Simulation summary

MoTc<sub>4</sub>Si<sub>3</sub> (molybdenum technetium silicide) (space group No. 63) by r2SCAN → density 8.74 g/cm³, energy above competing phases 41 meV/atom, cohesive energy 5.99 eV/atom, states at Fermi level 0.77 per eV per atom
LiMoO2 (space group F-43m) by HSE06 → volume 8.9 Å³/atom
Mn4SbTe4 (space group I-4), wavelength: 633, thickness: 10 by r2SCAN, for the best-conducting or the mean polarisation (remark: above a zero of ε1 at 0.15 eV that is too damped to count) → energy of the lowest plasmon for the best-conducting or the mean polarisation 14.70 eV
ordered MoGa<sub>0.75</sub>Al<sub>4.25</sub> (space group No. 5) by PBEsol → density 4.80 g/cm³, energy above competing phases -1 meV/atom, states at Fermi level 0.17 per eV per atom
ordered AgCdGa<sub>0.75</sub>Al<sub>0.25</sub>Te<sub>1.5</sub>Se<sub>1.5</sub> (space group No. 1) by r2SCAN with the gap of HSE06, with independent particles → film's extinction coefficient k at 248 nm 1.60, film's refractive index n at 248 nm 2.79
K<sub>3</sub>C<sub>4</sub>S (space group No. 156) by r2SCAN+rVV10 → least plasma energy over polarisations 0.05 eV, ratio of the second-greatest to the greatest of the three principal plasma energies 1, share of sunlight that a flat surface absorbs 65 %, transmittance of daylight through a film 10 nm thick 96 %, plasmonic quality −ε1/ε2 at 1064 nm 0.95, reflectance at 1064 nm 64 %
CsSnSb (cesium tin antimonide) (space group No. 62) by r2SCAN → volume 47.2 Å³/atom
Ba<sub>3</sub>AgBi<sub>4</sub>O<sub>12</sub> (barium silver bismuth oxide) (space group No. 204) by r2SCAN → least plasma energy over polarisations 3.86 eV, ratio of the second-greatest to the greatest of the three principal plasma energies 1, share of sunlight that a flat surface absorbs 52 %, transmittance of daylight through a film 10 nm thick 92 %, plasmonic quality −ε1/ε2 at 633 nm 0.00, reflectance at 633 nm 1 %